* K2Cu3(SeO3)4 [P-1]: r²SCAN shifted to the HSE06 gap direct absorption edge (α = 1 μm⁻¹) 3.63 eV, theoretical absorption onset energy minus bandgap 0.04 eV, direct absorption edge (α = 10 μm⁻¹) 3.79 eV, coefficient of direct absorption for 589 nm light 0.00 per μm, ideal solar cell efficiency for a 0.5 μm thick absorber with direct absorption only 0.6 %
* C7H6N4 [P21/c]: r²SCAN+rVV10 shifted to the HSE06 gap direct absorption edge (α = 1 μm⁻¹) 4.19 eV, theoretical absorption onset energy minus bandgap 0.01 eV, direct absorption edge (α = 10 μm⁻¹) 4.27 eV, coefficient of direct absorption for 589 nm light 0.00 per μm, ideal solar cell efficiency for a 0.5 μm thick absorber with direct absorption only 0.0 %
* CaMn2I6 [P-31m]: r²SCAN+U+rVV10 shifted to the HSE06 gap direct absorption edge (α = 1 μm⁻¹) 4.14 eV, theoretical absorption onset energy minus bandgap 0.37 eV, direct absorption edge (α = 10 μm⁻¹) 4.55 eV, coefficient of direct absorption for 589 nm light 0.00 per μm, ideal solar cell efficiency for a 0.5 μm thick absorber with direct absorption only 0.0 %
* NaAc5S8 [I-4]: r²SCAN+rVV10 shifted to the HSE06 gap direct absorption edge (α = 1 μm⁻¹) 3.49 eV, theoretical absorption onset energy minus bandgap 0.36 eV, direct absorption edge (α = 10 μm⁻¹) 3.82 eV, coefficient of direct absorption for 589 nm light 0.00 per μm, ideal solar cell efficiency for a 0.5 μm thick absorber with direct absorption only 1.6 %
* PbCd2MnCl8 [P2/m]: r²SCAN+U+rVV10 shifted to the HSE06 gap direct absorption edge (α = 1 μm⁻¹) 4.45 eV, theoretical absorption onset energy minus bandgap 0.40 eV, direct absorption edge (α = 10 μm⁻¹) 4.66 eV, coefficient of direct absorption for 589 nm light 0.00 per μm, ideal solar cell efficiency for a 0.5 μm thick absorber with direct absorption only 0.0 %
* Sr3H5Cl [Cmcm]: r²SCAN shifted to the HSE06 gap direct absorption edge (α = 1 μm⁻¹) 4.03 eV, theoretical absorption onset energy minus bandgap 0.81 eV, direct absorption edge (α = 10 μm⁻¹) 4.37 eV, coefficient of direct absorption for 589 nm light 0.00 per μm, ideal solar cell efficiency for a 0.5 μm thick absorber with direct absorption only 0.2 %
* ZnNpBr6 [P-31m]: r²SCAN+rVV10 shifted to the HSE06 gap direct absorption edge (α = 1 μm⁻¹) 3.15 eV, theoretical absorption onset energy minus bandgap 0.34 eV, direct absorption edge (α = 10 μm⁻¹) 3.86 eV, coefficient of direct absorption for 589 nm light 0.00 per μm, ideal solar cell efficiency for a 0.5 μm thick absorber with direct absorption only 2.6 %
* K2ZnGeO4 [Pca21]: r²SCAN shifted to the HSE06 gap direct absorption edge (α = 1 μm⁻¹) 4.94 eV, theoretical absorption onset energy minus bandgap 0.12 eV, direct absorption edge (α = 10 μm⁻¹) 5.53 eV, coefficient of direct absorption for 589 nm light 0.00 per μm, ideal solar cell efficiency for a 0.5 μm thick absorber with direct absorption only 0.0 %
* HgSnCl4 [C2/c]: r²SCAN+rVV10 shifted to the HSE06 gap direct absorption edge (α = 1 μm⁻¹) 3.59 eV, theoretical absorption onset energy minus bandgap 0.18 eV, direct absorption edge (α = 10 μm⁻¹) 3.91 eV, coefficient of direct absorption for 589 nm light 0.00 per μm, ideal solar cell efficiency for a 0.5 μm thick absorber with direct absorption only 0.9 %
* C24H22CuN4O4 [P-1]: r²SCAN+rVV10 shifted to the HSE06 gap direct absorption edge (α = 1 μm⁻¹) 4.51 eV, theoretical absorption onset energy minus bandgap 1.40 eV, direct absorption edge (α = 10 μm⁻¹) 4.90 eV, coefficient of direct absorption for 589 nm light 0.00 per μm, ideal solar cell efficiency for a 0.5 μm thick absorber with direct absorption only 0.5 %
* CsGaO2 [Pbca]: r²SCAN shifted to the HSE06 gap direct absorption edge (α = 1 μm⁻¹) 5.14 eV, theoretical absorption onset energy minus bandgap 0.16 eV, direct absorption edge (α = 10 μm⁻¹) 5.72 eV, coefficient of direct absorption for 589 nm light 0.00 per μm, ideal solar cell efficiency for a 0.5 μm thick absorber with direct absorption only 0.0 %
* AgGaGe2O6 [C2/c]: r²SCAN shifted to the HSE06 gap direct absorption edge (α = 1 μm⁻¹) 3.85 eV, theoretical absorption onset energy minus bandgap 1.10 eV, direct absorption edge (α = 10 μm⁻¹) 5.42 eV, coefficient of direct absorption for 589 nm light 0.00 per μm, ideal solar cell efficiency for a 0.5 μm thick absorber with direct absorption only 1.5 %
* Bi2ScInO6 [R3]: r²SCAN shifted to the HSE06 gap direct absorption edge (α = 1 μm⁻¹) 4.40 eV, theoretical absorption onset energy minus bandgap 0.24 eV, direct absorption edge (α = 10 μm⁻¹) 4.44 eV, coefficient of direct absorption for 589 nm light 0.00 per μm, ideal solar cell efficiency for a 0.5 μm thick absorber with direct absorption only 0.0 %
* Li3TlRh2O6 [C2/m]: r²SCAN shifted to the HSE06 gap direct absorption edge (α = 1 μm⁻¹) 3.33 eV, theoretical absorption onset energy minus bandgap 0.43 eV, direct absorption edge (α = 10 μm⁻¹) 3.47 eV, coefficient of direct absorption for 589 nm light 0.00 per μm, ideal solar cell efficiency for a 0.5 μm thick absorber with direct absorption only 1.8 %
* Tl6HgBr8 [R-3]: r²SCAN+rVV10 shifted to the HSE06 gap direct absorption edge (α = 1 μm⁻¹) 2.82 eV, theoretical absorption onset energy minus bandgap 0.19 eV, direct absorption edge (α = 10 μm⁻¹) 3.05 eV, coefficient of direct absorption for 589 nm light 0.00 per μm, ideal solar cell efficiency for a 0.5 μm thick absorber with direct absorption only 6.2 %
* WTeO6 [R-3]: r²SCAN shifted to the HSE06 gap direct absorption edge (α = 1 μm⁻¹) 3.87 eV, theoretical absorption onset energy minus bandgap 0.48 eV, direct absorption edge (α = 10 μm⁻¹) 4.17 eV, coefficient of direct absorption for 589 nm light 0.00 per μm, ideal solar cell efficiency for a 0.5 μm thick absorber with direct absorption only 0.1 %
* NaBi3O4Cl2 [Amm2]: r²SCAN shifted to the HSE06 gap+SOC direct absorption edge (α = 1 μm⁻¹) 3.53 eV, theoretical absorption onset energy minus bandgap 0.43 eV, direct absorption edge (α = 10 μm⁻¹) 4.25 eV, coefficient of direct absorption for 589 nm light 0.00 per μm, ideal solar cell efficiency for a 0.5 μm thick absorber with direct absorption only 1.0 %
* TlSrCeCl6 [P-31c]: r²SCAN+U shifted to the HSE06 gap direct absorption edge (α = 1 μm⁻¹) 6.24 eV, theoretical absorption onset energy minus bandgap 1.40 eV, direct absorption edge (α = 10 μm⁻¹) 7.90 eV, coefficient of direct absorption for 589 nm light 0.00 per μm, ideal solar cell efficiency for a 0.5 μm thick absorber with direct absorption only 0.0 %
* K3CaHP2O8 [C2/m]: r²SCAN shifted to the HSE06 gap direct absorption edge (α = 1 μm⁻¹) 8.31 eV, theoretical absorption onset energy minus bandgap 1.41 eV, direct absorption edge (α = 10 μm⁻¹) 8.64 eV, coefficient of direct absorption for 589 nm light 0.00 per μm, ideal solar cell efficiency for a 0.5 μm thick absorber with direct absorption only 0.0 %
* Ra2PrNbO6 [C2/m]: r²SCAN shifted to the HSE06 gap (remark: 4f levels left out) direct absorption edge (α = 1 μm⁻¹) 4.62 eV, theoretical absorption onset energy minus bandgap 0.21 eV, direct absorption edge (α = 10 μm⁻¹) 5.15 eV, coefficient of direct absorption for 589 nm light 0.00 per μm, ideal solar cell efficiency for a 0.5 μm thick absorber with direct absorption only 0.0 %
* Y4Al4O11 [P1]: r²SCAN shifted to the HSE06 gap direct absorption edge (α = 1 μm⁻¹) 3.01 eV, theoretical absorption onset energy minus bandgap 0.24 eV, direct absorption edge (α = 10 μm⁻¹) 3.15 eV, coefficient of direct absorption for 589 nm light 0.00 per μm, ideal solar cell efficiency for a 0.5 μm thick absorber with direct absorption only 4.1 %
* PrC6N9 [Cmcm]: r²SCAN shifted to the HSE06 gap (remark: 4f levels left out) direct absorption edge (α = 1 μm⁻¹) 5.23 eV, theoretical absorption onset energy minus bandgap 0.37 eV, direct absorption edge (α = 10 μm⁻¹) 5.52 eV, coefficient of direct absorption for 589 nm light 0.00 per μm, ideal solar cell efficiency for a 0.5 μm thick absorber with direct absorption only 0.0 %
* Cd(PF6)Cl [P1]: r²SCAN+rVV10 shifted to the HSE06 gap direct absorption edge (α = 1 μm⁻¹) 5.25 eV, theoretical absorption onset energy minus bandgap 0.23 eV, direct absorption edge (α = 10 μm⁻¹) 6.24 eV, coefficient of direct absorption for 589 nm light 0.00 per μm, ideal solar cell efficiency for a 0.5 μm thick absorber with direct absorption only 0.0 %
* CaTiF6 [C2/m]: r²SCAN shifted to the HSE06 gap direct absorption edge (α = 1 μm⁻¹) 7.21 eV, theoretical absorption onset energy minus bandgap 0.13 eV, direct absorption edge (α = 10 μm⁻¹) 7.59 eV, coefficient of direct absorption for 589 nm light 0.00 per μm, ideal solar cell efficiency for a 0.5 μm thick absorber with direct absorption only 0.0 %
* La3RhO6 [R-3]: r²SCAN shifted to the HSE06 gap direct absorption edge (α = 1 μm⁻¹) 3.37 eV, theoretical absorption onset energy minus bandgap 0.10 eV, direct absorption edge (α = 10 μm⁻¹) 3.95 eV, coefficient of direct absorption for 589 nm light 0.00 per μm, ideal solar cell efficiency for a 0.5 μm thick absorber with direct absorption only 1.4 %
* Cs2LiTi3F12 [R-3m]: r²SCAN+U shifted to the HSE06 gap direct absorption edge (α = 1 μm⁻¹) 3.52 eV, theoretical absorption onset energy minus bandgap 0.21 eV, direct absorption edge (α = 10 μm⁻¹) 7.97 eV, coefficient of direct absorption for 589 nm light 0.00 per μm, ideal solar cell efficiency for a 0.5 μm thick absorber with direct absorption only 1.0 %
* Ca4HgBr8 [C2/m]: r²SCAN+rVV10 shifted to the HSE06 gap direct absorption edge (α = 1 μm⁻¹) 4.48 eV, theoretical absorption onset energy minus bandgap 0.19 eV, direct absorption edge (α = 10 μm⁻¹) 4.92 eV, coefficient of direct absorption for 589 nm light 0.00 per μm, ideal solar cell efficiency for a 0.5 μm thick absorber with direct absorption only 0.0 %
* C3H4EuN4O3 [P21/c]: r²SCAN+rVV10 shifted to the HSE06 gap direct absorption edge (α = 1 μm⁻¹) 3.19 eV, theoretical absorption onset energy minus bandgap 0.40 eV, direct absorption edge (α = 10 μm⁻¹) 3.71 eV, coefficient of direct absorption for 589 nm light 0.00 per μm, ideal solar cell efficiency for a 0.5 μm thick absorber with direct absorption only 3.5 %
* C4H11N2O6P [P21]: r²SCAN+rVV10 shifted to the HSE06 gap direct absorption edge (α = 1 μm⁻¹) 6.59 eV, theoretical absorption onset energy minus bandgap 0.03 eV, direct absorption edge (α = 10 μm⁻¹) 6.66 eV, coefficient of direct absorption for 589 nm light 0.00 per μm, ideal solar cell efficiency for a 0.5 μm thick absorber with direct absorption only 0.0 %
* α-cristobalite SiO2 [P41212]: r²SCAN shifted to the HSE06 gap direct absorption edge (α = 1 μm⁻¹) 9.15 eV, theoretical absorption onset energy minus bandgap 1.65 eV, direct absorption edge (α = 10 μm⁻¹) 9.55 eV, coefficient of direct absorption for 589 nm light 0.00 per μm, ideal solar cell efficiency for a 0.5 μm thick absorber with direct absorption only 0.0 %
* Rb2K3PuO6 [C2/m]: r²SCAN shifted to the HSE06 gap direct absorption edge (α = 1 μm⁻¹) 3.56 eV, theoretical absorption onset energy minus bandgap 0.05 eV, direct absorption edge (α = 10 μm⁻¹) 3.62 eV, coefficient of direct absorption for 589 nm light 0.00 per μm, ideal solar cell efficiency for a 0.5 μm thick absorber with direct absorption only 1.0 %
* Y(SH)S [P21/m]: r²SCAN shifted to the HSE06 gap direct absorption edge (α = 1 μm⁻¹) 3.40 eV, theoretical absorption onset energy minus bandgap 0.36 eV, direct absorption edge (α = 10 μm⁻¹) 4.01 eV, coefficient of direct absorption for 589 nm light 0.00 per μm, ideal solar cell efficiency for a 0.5 μm thick absorber with direct absorption only 1.8 %